DFT results

We ran vdW-DF-C09 on Fe2PdNi (P4/mmm) and found that its electronic DOS in a window of about ±0.2 eV centered on the Fermi energy is 0.607 states/eV per atom, its electron spin polarization in an energy window around EF is -48.04 % and its highest spin moment of any atom is 2.774 Bohr magnetons.
When VTiO4 (I-4m2) (under uniaxial strain of -3.6% in the [001] direction, other dimensions fixed) is calculated with GGA-PBE (remark: doubtful: the average over energy may be far from the value at the Fermi level itself, and can even change the other way), the electronic DOS in a window of about ±0.2 eV centered on the Fermi energy is 0.512 states/eV per atom and the electron spin polarization in an energy window around EF is 90.89 %.
We ran LDA on CdAuSb3 (I4mm) (remark: doubtful) and found that its electronic DOS in a window of about ±0.2 eV centered on the Fermi energy is 0.517 states/eV per atom.
When Ti (Im-3m) is calculated with r²SCAN, the electronic DOS in a window of about ±0.2 eV centered on the Fermi energy is 2.221 states/eV per atom and the average Fermi velocity is 3.040 10⁵ m/s.
We ran LDA on PrO2 (Fm-3m) and found that its electronic DOS in a window of about ±0.2 eV centered on the Fermi energy is 3.583 states/eV per atom and its average Fermi velocity is 0.256 10⁵ m/s.
When Ni3Pt3Fe2 (Pmm2) ((001) plane strained biaxially by +1.6%) is calculated with GGA-PBE, the electronic DOS in a window of about ±0.2 eV centered on the Fermi energy is 0.824 states/eV per atom, the electron spin polarization in an energy window around EF is -55.67 %, the highest spin moment of any atom is 3.059 Bohr magnetons, the total energy per atom referenced to zero strain is 6.379 meV per atom and the half-trace of the in-plane stress tensor (compression negative) is 4.958 GPa.
We ran GGA-PBEsol on Pt2Co2SiSn3 (Pm) (cell parameters taken from Pt2Co2SiGe3) and found that its electronic DOS in a window of about ±0.2 eV centered on the Fermi energy is 0.322 states/eV per atom.
When Al4CuAu (I422) (uniaxially strained by +2% along [001]) is calculated with PW91, the electronic DOS in a window of about ±0.2 eV centered on the Fermi energy is 0.350 states/eV per atom.
We ran LDA on Al5Cu (P4/mmm) and found that its electronic DOS in a window of about ±0.2 eV centered on the Fermi energy is 0.373 states/eV per atom.
When Pb2RuZrO6 (I4/m) (on the lattice of Pb2RuTiO6) is calculated with GGA-PBEsol, the electronic DOS in a window of about ±0.2 eV centered on the Fermi energy is 0.311 states/eV per atom, the electron spin polarization in an energy window around EF is -61.20 % and the highest spin moment of any atom is 1.314 Bohr magnetons.
We ran r2SCAN+rVV10 on Sn2AsBr (Amm2) (under 2 GPa) (remark: doubtful) and found that its electronic DOS in a window of about ±0.2 eV centered on the Fermi energy is 0.126 states/eV per atom.
We ran GGA-PBEsol on Ni2Ag3 (P-3m1) (remark: doubtful) and found that its electronic DOS in a window of about ±0.2 eV centered on the Fermi energy is 0.966 states/eV per atom and its electron spin polarization in an energy window around EF is -37.02 %.
We ran GGA-PBE on PtTiSi2 (P21/m) ((001) plane strained biaxially by +0.75%) and found that its electronic DOS in a window of about ±0.2 eV centered on the Fermi energy is 0.325 states/eV per atom.
When ordered NiGe0.5Si0.5 (Pmn21) ((010) plane strained biaxially by -2%) is calculated with vdW-DF-C09, the electronic DOS in a window of about ±0.2 eV centered on the Fermi energy is 0.293 states/eV per atom, the total energy per atom referenced to zero strain is 6.252 meV per atom and the half-trace of the in-plane stress tensor (compression negative) is -3.775 GPa.
When ZrTiN2 (R-3m) (+3% biaxial strain in the (0001) plane) is calculated with r²SCAN, the electronic DOS in a window of about ±0.2 eV centered on the Fermi energy is 0.368 states/eV per atom.
We ran rSCAN on ordered Ta0.25Nb0.75W (Cmmm) ([001]–[010] shear strain: +4.5%) and found that its electronic DOS in a window of about ±0.2 eV centered on the Fermi energy is 0.676 states/eV per atom.